Simulation summary

When In_{Ge} in Ge2N2O in No. 36 (1 of 16 replaced) is calculated with DD-r²SCANH, the calculated maximum bandgap in the neighbourhood of the Fermi energy is 2.994 eV, the calculated HOMO-LUMO gap is 1.840 eV, the total magnetic moment per cell is 1 μB and the largest on-site spin moment is 0.660 μB.
When In2SeTe in No. 166 is calculated with DFT-LDA (remark: doubtful: it includes the strain energy of another functional's geometry), the formation energy per atom is -0.4 eV/atom.
When BiCu4Sn3 in No. 25 is calculated with MACE-MPA-0 (machine-learned potential), the average volume per atom is 20 Å^3/atom.
When a neutral Cd-on-Zn antisite in MgCd2ZnO4 in C2/m (32-atom cell) is calculated with HSE, the average nearest-neighbor outward relaxation at the defect site is 0.107 Å and the max. displacement of host atoms is 0.116 Å.
When Bi_{Cd} in stannite copper cadmium tin sulphide in No. 121 (1 of 4 replaced) is calculated with HSE, the calculated maximum bandgap in the neighbourhood of the Fermi energy is 1.048 eV and the calculated HOMO-LUMO gap is 0.000 eV. When undoped Cu2CdSnS4 (I-42m) is measured, the band gap is 1.41 eV.
We ran HSE on Se_{P} (site 1 of 3) in P3W2 in No. 12 (1 of 18 replaced) and found that its energy of substitution is 0.4 eV.
We ran HSE on the AgK2Se4V (100) surface in No. 70 (thickness t = 5.9 Å) and found that its ionization potential (IP) is 4.3 eV.
We ran rVV10 on Al_{W} (10-fold site) in NbS3TeW in No. 25 (1 of 4 replaced) and found that its density of electronic states g(E) within roughly 0.4 eV on either side of the Fermi level is 0.463 states/eV per atom.
We ran GGA-PBEsol on AsIn4P3S4 in No. 8 and found that its calculated density is 5.143 g/cc, its average nearest-neighbor distance is 2.498 Å, its a-axis length is 7.842 Å, its cell parameter along the b axis is 7.451 Å, its cell length c is 9.005 Å and its conventional unit-cell parameter β is 112.0 °.
We ran HSE on Y3PBi2 in P-3m1 and found that its calculated energy gap is 0.0 eV.
We ran r²SCAN-L on the Ba2NiZn (11-20) surface in No. 160 (thickness t = 8.7 Å) and found that its vacuum work function is 2.5 eV.
We ran r²SCAN+rVV10 on V3Se2 in I4/mmm and found that its calculated energy gap is 0.0 eV.
When Ca6VO8 in Fm-3m is calculated with GGA-PBEsol, the magnetic moment per atom is 0.1 Bohr magnetons per atom.
We ran r²SCAN on Ti_{Sc} in In4Sc4Y5 in No. 2 (1 of 8 replaced) and found that its energy of substitution is 0.5 eV.
We ran GGA-PBEsol on the Al3In2N5 (100) surface in No. 5 (thickness t = 7.3 Å) and found that its surface energy per unit area is 2.7 J/m².
We ran GGA-PBEsol on Zn_{Co} in Co3FeMg2 in No. 166 (1 of 12 replaced) (remark: doubtful) and found that its total magnetic moment per cell is 21.59 μB.